First-principles data

L12 SnPt3 (Pm-3m), In-on-Pt substitution, 1 out of 24 by GGA-PBEsol => substitution energy 0.87 eV
NbZr3HfN5 (I4mm) by GGA-PBEsol => bulk modulus 282 GPa
NbFePbBaO6 (F-43m) by r²SCAN (remark: doubtful) => mean electron effective mass 0.76 m_e
Rb6Ag6SbSe17 (C2) by r2SCAN+D4 => calculated widest gap near the Fermi level 0.574 eV, calculated gap between filled and empty levels 0.574 eV
TaNbW6 (Imm2), (010) surface, 9.0 Å film by r²SCAN => density of states within about 0.2 eV of the Fermi level 0.602 states/eV per atom
AlFeSr2O6 (P4/mmm), Zn-on-Al substitution, 1 out of 4 by HSE => largest spin moment on one atom 3.193 μB
MnFeNi6 (P4/mmm), neutral Ni vacancy (next to 4 Mn and 8 Ni), 32-atom cell by GGA-PBEsol => mean outward shift of the defect site's first shell of neighbours -0.022 Å, largest shift of a host atom 0.082 Å
ordered GeSe0.75Te0.25 (P21/m) by LDA (remark: doubtful: it relaxed to a cell whose proportions differ from the given one's by over 8%) => formation energy -0.18 eV/atom
ordered In0.5Ga0.5Se0.5Te0.5 (P3m1) by r2SCAN+D3(BJ) => lattice constant a 4.042 Å, lattice constant c 25.41 Å
TaHf2Se4Te2 (C2/m), two-dimensional structure, 2-layer stack by HSE06+D3(BJ) (remark: doubtful) => work function 4.81 eV
Zn7IrSr2 (P-4m2) by r²SCAN => density of states within about 0.4 eV of the Fermi level 0.439 states/eV per atom
ordered Mg0.5Hg0.5Se0.5Te0.5 (Pmm2), Br-on-Te substitution, 1 out of 8 by HSE => calculated widest gap near the Fermi level 0.979 eV, calculated gap between filled and empty levels 0.000 eV